{"formula": "FeAl2", "sg": "Fddd", "xc": "r2SCAN shifted to the HSE06 gap", "theoretical onset above band gap [eV]": 0.58, "onset of direct absorption at 10 per μm [eV]": 1.26, "direct absorption at 589 nm [per μm]": 52, "efficiency of an ideal solar cell 0.5 μm thick by direct absorption [%]": 4.8}
{"formula": "Cs₃RbNp₂Te₆", "sg": "C2/m", "xc": "r2SCAN+rVV10", "electron density of states mass [m_e]": 11, "effective density of conduction states at 300 K [per cm³]": 8.6e+20, "distance to the next conduction band of its spin [eV]": 0.10, "hole mass [m_e]": 1.4, "hole density of states mass [m_e]": 2.3, "effective density of valence states at 300 K [per cm³]": 8.5e+19}
{"formula": "Ti2O3F", "sg": "Pmn21", "xc": "r2SCAN+U", "energy of formation [eV/atom]": -3.33}
{"formula": "ThCu₆", "sg": "Pnma", "xc": "r²SCAN", "nearest neighbours (Cu–Cu) [Å]": 2.43, "nearest neighbours (Th–Cu) [Å]": 2.88}
{"formula": "AlSO₂Cl₃", "sg": "P-1", "xc": "r2SCAN+rVV10 shifted to the HSE06 gap", "onset of direct absorption at 1 per μm [eV]": 5.46, "theoretical onset above band gap [eV]": 0.07, "onset of direct absorption at 10 per μm [eV]": 5.54, "direct absorption at 589 nm [per μm]": 0.00, "efficiency of an ideal solar cell 0.5 μm thick by direct absorption [%]": 0.0}
{"formula": "Ti₃SnN₂", "sg": "P6₃/mmc", "xc": "r²SCAN", "colour CIELAB (L*)": 82, "colour CIELAB (a*)": -2, "colour CIELAB (b*)": 9, "colour CIELAB (C*)": 9}
{"formula": "Na₃PaU₂S₆", "sg": "C2/m", "xc": "r²SCAN", "electrons per atom (filled shells, Pa 6d)": 2.5, "electrons per atom (filled shells, Pa 5f)": 1.8, "band centre from the Fermi level (filled shells, Pa 5f) [eV]": -1.49, "electrons per atom (filled shells, U 6d)": 2.3, "electrons per atom (filled shells, U 5f)": 3.0, "band centre from the Fermi level (filled shells, U 5f) [eV]": -1.06}
{"formula": "Ba₂SnSb₂", "sg": "Cmc2₁", "xc": "r2SCAN+rVV10", "theoretical band gap [eV]": 0.24}